{"formula": "Lu3Ga2Al3O12 garnet", "xc": "r2SCAN", "α_V/3 at 300 K (r2SCAN, full QHA) [10⁻⁶/K]": 7.2, "r²SCAN fraction of the positive part of CTE(300 K) compensated by modes with γ_i < 0 [%]": 0.00}
{"formula": "AgCuHgZnBr6", "sg": "P222_1", "xc": "r2SCAN+rVV10", "heat of formation [eV/atom]": -0.59}
{"formula": "ZnGa2SnP4", "sg": "I-4", "xc": "r2SCANh", "average volume per atom [Å³/atom]": 21.3}
{"formula": "Hf2Mo3Si", "sg": "P6_3/mmc", "xc": "r2SCAN", "average volume per atom [Å³/atom]": 17.2}
{"formula": "rhombohedral LaOF", "sg": "R-3m", "xc": "r2SCAN", "total magnetic moment per atom [μB/atom]": 0.00}
{"formula": "La3YO6", "sg": "R-3", "xc": "Boltzmann equation in r2SCAN", "relative coherence contribution to the lattice thermal conductivity at 300 K (BTE, r2SCAN) [%]": 6.00, "anisotropy factor κ_lat(max)/κ_lat(min) at T = 300 K from the BTE with the r2SCAN meta-GGA": 1.16, "smallest principal value of the lattice thermal conductivity tensor at 300 K from the Boltzmann transport equation with r²SCAN [W m⁻¹ K⁻¹]": 6.59, "⟨Γ/ω⟩ (phonon BTE, r2SCAN, 300 K) [%]": 2.20, "mean phonon thermal conductivity at 300 K calculated with the r2SCAN functional [W m⁻¹ K⁻¹]": 7.3}
{"formula": "GaCl", "sg": "Fm-3m", "xc": "HSE06 with spin-orbit coupling where it matters, at 300 K", "HSE06 hole DOS mass [m₀]": 0.89}
{"formula": "BiTiTaO6", "sg": "Pna2_1", "xc": "r2SCANh", "calculated bandgap [eV]": 3.66}